First-principles data

We ran r2SCAN meta-GGA on orthorhombic Sc$_4$CSeS$_2$ (No. 67) and found that its average DOS within approximately ±0.4 eV of the Fermi level is 0.359 states/eV per atom and its energy difference ΔE with respect to the I4/mmm ordered configuration is 12.89 meV/atom.
We ran TASK on tetragonal ZrMn$_2$Pd$_9$ (No. 123) and found that its average DOS within approximately ±0.4 eV of the Fermi level is 0.609 states/eV per atom, its spin polarisation of the electronic states near the Fermi level is -5.49 % and its largest on-site spin moment is 4.280 μB.